DFT results

tetragonal OsGa₃ (P4₂/mnm, tetragonal) by r2SCAN meta-GGA -> lowest energy change on exchanging the positions of two dissimilar atoms 4.39 eV
monoclinic As₂TeSe₂ (P2₁/c, monoclinic) by r2SCAN meta-GGA -> E_form -0.10 eV atom⁻¹
rhombohedral Ti₄CN₃ (R3̄m, rhombohedral), single gold impurity atom by r2SCAN meta-GGA -> solution energy of Au relative to its pure element 4.60 eV, E_sol(Au) at the solubility limit 4.86 eV, relaxation volume of the Au solute 16.3 Å³
Sc3Al5O12 (Ia-3d) by a search for hops corrected in HSE06 (with a learned potential, which alone relaxed some or all structures) -> HSE06 3D percolation barrier for interstitial H migration 0.714 eV